Computed values

## tellurantimony (Sb₂Te₃), Se on the Te site, on the 3a site with 6 Sb neighbours at a mean 3.17 Å
DD-RSH-CAM results
remark: this method missed its lab check
only stable charge state q: 0.00 e

## In-Zn-O in the amorphous phase (In:Zn at. ratio 2:1), In atom (bonded to 5 O and 1 H; to 5 O without the defect; 1.87 Å from the defect) at interstitial H (charge -1; as H on metal; nearest metals In at 1.8 Å, In at 1.9 Å, Zn at 2.6 Å, In at 3.2 Å and Zn at 3.5 Å)
r2SCAN meta-GGA results
remark: such values missed their lab check, which had only other elements; a learned potential made the glass; usually not the lowest form at this charge
¹¹⁵In C_Q: 118 MHz
η_Q: 0.61

## clean (1̄11)-oriented monoclinic ZrO₂ surface, N atom (in C4H12HfN2; bonded to 2 C and Hf, and to Zr of the surface; one of 2 alike) of the adsorbed product of the step Hf(NMe2)3* → Hf(NMe2)2* + NMe2* (earlier: Hf(NMe2)4 dissociates at its bond to NMe2), coverage 0.75 per nm²
r2SCAN on r2SCAN+rVV10 geometries results
remark: the product may have lower forms
Q_Bader of N (ground state): -1.33 e
final-state partial charge on N from Bader analysis, including the charge of the core hole: -1.22 e
Bader electrons gained by the adsorbate upon core-hole creation (overestimates the charge transfer): 0.26
initial-state N 1s CLS range over like atoms (max − min): 0.20 eV

## bixbyite In₂O₃, Mg on the In site, on the In site with 6 O neighbours at a mean 2.19 Å, net spin 1 μB at charge 0 and 0 μB at charge -1, in a metastable form at charge -1
HSE06 hybrid DFT results
remark: the same atoms are lower as another defect; from an extrapolated curve; such barriers missed their lab check, and real ones can be far lower
Marcus-theory energy barrier to electron capture, initial charge 0: 0.10 eV

## reaction O₂* → 2 O* on Ru(101̄5) precovered with 1.2 dmpd per nm², 1.69 nm² cell, dmpd: 2,4-dimethylpentadienyl
harmonic transition-state theory on r2SCAN+rVV10//rev-vdW-DF2 results
remark: the same calculation in rev-vdW-DF2 missed its lab check on clean surfaces' barriers; any barrier to entering the layer is left out
log10 of the reactive sticking probability at 300 °C, assuming no blocking by the layer: 0.0

## reaction Ru(tmm)* → Ru(CH2C(CH)CH2)* + H* on Al/Ru-terminated RuAl(110), tmm: trimethylenemethane
RPBE//rev-vdW-DF2 results
remark: this method puts whole depositions too far uphill
ΔE_rxn (species adsorbed separately): -0.13 eV

## gas-phase oxidative addition Rh(acac)(cod) + N2H4 → Rh(acac)(NH2)2(cod), acac: acetylacetonate, cod: 1,5-cyclooctadiene
PW6B95-D3(BJ)//ωB97X-D3(BJ) results
remark: the same calculation in ωB97M-V missed its lab check on transition metals' reaction enthalpies
enthalpy change from reactants to products at 298 K: 27.2 kJ/mol

## α-Al₂O₃, Zn-vacancy pair (Zn_Al–V_Al), in its lowest form at each charge
HSE06 hybrid DFT results
remark: the pair may not be bound; its two charges lie on unlike sites or axes; not checked against measurements
(2-/3-) CTL above the VBM: 1.94 eV
pressure coefficient of the (-2/-3) charge transition level with respect to the valence band edge: 14 meV/GPa
rate of change with pressure of E_C − E_T for the (-2/-3) level: 37 meV/GPa

## near-interface Ga dangling bond (N3 backbonds) + OH, SiO₂ on polar Al₀.₂₅Ga₀.₇₅N, 0.6 Å into the Al0.25Ga0.75N from interface 1, the metal face, (0001), of Al0.25Ga0.75N against SiO2
HSE06 hybrid DFT results
remark: one site in one model; one charge is only metastable; a lower structure may be missing; the passivant also bonds to other atoms; this method missed its lab check
thermodynamic charge-state transition energy (+1/0) from the valence band top of Al₀.₂₅Ga₀.₇₅N: -0.22 eV

## MFM capacitor at V = 0 (film: Pca21 Hf₀.₅Zr₀.₅O₂ (001), both electrodes: W (110)), 8 cation planes thick, ordered alloy, bcc W strained to fit the film, single domain, polarization counted from cubic fluorite, with Ga in place of all the outermost cations and 1/2 O removed for each outermost cation at its top interface, polarized away from the top interface
r2SCAN+rVV10 results
remark: not checked against measurements; an interface reacted
top-interface CBO shift from the stoichiometric-interface value: 1.35 eV

## Zr [P6₃/mmc, No. 194], Hf at a substitutional site
PBEsol on r2SCAN geometries results
remark: not checked against measurements
solution energy of Hf relative to bulk Hf: 0.00 eV

## α-cristobalite SiO₂(101) with a single-silanol density of 4.9 nm⁻², reaction O-WF5* + iPrOH → O-WF4(OiPr)* + HF (co-reactant's ligand exchange; following O-H* + WF6 → O-WF5* + HF; the grafted W is bonded to one O of the surface), 1.63 nm² cell
transition-state theory on r2SCAN+rVV10 results
remark: this method missed its lab check on barriers
log10 of the rate constant (s⁻¹) for reaction from the adsorbed state at 300 °C: 4.6
log10 of the rate constant (s⁻¹) for reaction from the adsorbed state at 400 °C: 5.7

## interstitial Cl in a non-crystalline In-Ga-Zn mixed oxide (In:Ga:Zn = 3:2:1 by moles of metal), mean over sites
DD-PBE0 results
remark: a learned potential made the glass; not checked against measurements; a lower hop is often missed; one hop doesn't show how mobile it is
lowest single-hop migration barrier of Cl, charge -1: 1.32 eV

## slab model of the monoclinic HfO₂ (1̄11) surface (P21/c, free-standing, 6 cation layers), with 2 H2O taken up on each face per 44 Å² cell
one-shot HSE06 on r2SCAN+rVV10 orbitals and geometries results
remark: not checked against measurements; sensitive to the arrangement of H; the k-mesh can miss a band edge
IP (average of both sides): 7.24 eV
electron affinity averaged over both surfaces: 1.43 eV
theoretical E_g (counting any surface states): 5.8 eV

## 4H-SiC [P6₃mc, No. 186], Ga-Mg pair (Ga_Si–Mg_Si), 4H polytype, charge -1, Cs symmetry, local vibrational mode: the 2nd highest of 3, mostly of atoms other than the defect's Mg, in a phonon gap
r2SCAN meta-GGA results
remark: the ground state's spin is unsure
squared amplitude of the normalized mass-weighted eigenvector on a C atom 2.10 Å from the defect Mg: 0.60
fraction of the mode's kinetic energy on a nearby Si atom: 0.07
fraction of the mode's kinetic energy localized on the defect's Mg atom: 0.03

## lone Ti adatom at a square-microfaceted A step on Rh(111)
transition-state theory on RPBE with PBEsol's prefactor results
remark: the same calculation in r2SCAN+rVV10 missed its lab check on barriers
hopping rate per path for step descent at 25 °C: 5.1 s⁻¹
hopping rate per path for step descent at 100 °C: 1200 s⁻¹
hopping rate per path for step descent at 250 °C: 550000 s⁻¹
hopping rate per path for step descent at 400 °C: 1.7e+07 s⁻¹